First-principles data

- ordered Hf$_{0.5}$Ti$_{0.5}$GeO$_{4}$ (space group Imm2, #44), +0.75% biaxial strain in the (001) plane: PET-OMat-S (machine-learned potential) volume per atom 11 Å³ per atom